First-principles data

We ran PBEsol on Re substituting for W in HfWRuC in P-6m2 (1 in 8) and found that its electronic DOS in a window of about ±0.4 eV centered on the Fermi energy is 0.538 states/eV per atom.
When antimony on the silicon site (Sb(Si)) in V₄C₂Si in Cmcm (on 1 of 6 sublattice sites) is calculated with HSE06, the electronic DOS in a window of about ±0.4 eV centered on the Fermi energy is 0.421 states/eV per atom.
We ran mBEEF on arsenic on the antimony site (As(Sb)) in Hf₄AlC₂Sb in P-6m2 (on 1 of 4 sublattice sites) and found that its electronic DOS in a window of about ±0.4 eV centered on the Fermi energy is 0.357 states/eV per atom.
When fluorine on the nitrogen site (F(N)) in Hf₃AlN in Cmcm (on 1 of 6 sublattice sites) is calculated with HSE06, the electronic DOS in a window of about ±0.4 eV centered on the Fermi energy is 0.388 states/eV per atom.
When Ga₃B₅N₇As in R3m is calculated with HSE06+D3(BJ), the electronic DOS in a window of about ±0.4 eV centered on the Fermi energy is 0.046 states/eV per atom.
We ran SG4 on Mg₅Y₃ in Cmmm and found that its electronic DOS in a window of about ±0.4 eV centered on the Fermi energy is 0.842 states/eV per atom.
When CsCl-type ruthenium monosilicide is calculated with MS-B86bl, the electronic DOS in a window of about ±0.4 eV centered on the Fermi energy is 0.129 states/eV per atom.
We ran HSE06 on a neutral Tc vacancy in Rb2TcCl6 in Fm-3m (36-atom cell) and found that its electronic DOS in a window of about ±0.4 eV centered on the Fermi energy is 0.495 states/eV per atom.
We ran rev-vdW-DF2 on molybdenum on the tantalum site (Mo(Ta)) in tantalum disulfide (TaS₂) in R-3m (on 1 of 8 sublattice sites) and found that its electronic DOS in a window of about ±0.4 eV centered on the Fermi energy is 0.488 states/eV per atom.
We ran mBEEF on HfGe2BiO8 in I-4m2 and found that its electronic DOS in a window of about ±0.4 eV centered on the Fermi energy is 0.138 states/eV per atom.
We ran SOGGA on NiSiP₂ in P-4m2 and found that its electronic DOS in a window of about ±0.4 eV centered on the Fermi energy is 0.412 states/eV per atom.
When Sn substituting for Ti (next to 5 C and 1 N) in TiNbCN in C2/m (1 in 12) is calculated with r2SCAN, the electronic DOS in a window of about ±0.4 eV centered on the Fermi energy is 0.347 states/eV per atom.
When tantalum on the zirconium site (Ta(Zr)) in Zr₂NiZn₃ in P6₃/mmc (on 1 of 12 sublattice sites) is calculated with HSE06, the electronic DOS in a window of about ±0.4 eV centered on the Fermi energy is 0.612 states/eV per atom.
We ran r2SCAN on CaYIn₆ in P4/mmm and found that its electronic DOS in a window of about ±0.4 eV centered on the Fermi energy is 0.437 states/eV per atom.
We ran AM05 on neutral nickel on the aluminum site (Ni(Al)) (9-fold site) in La₃NiAl₅ in P31m (simulation box of 27 atoms) and found that its electronic DOS in a window of about ±0.4 eV centered on the Fermi energy is 0.674 states/eV per atom.
When Co2PtNi9 in P4/mmm is calculated with WC, the electronic DOS in a window of about ±0.4 eV centered on the Fermi energy is 1.362 states/eV per atom, the spin polarisation of the electronic states near the Fermi level is -66.35 % and the highest spin moment of any atom is 1.775 μB.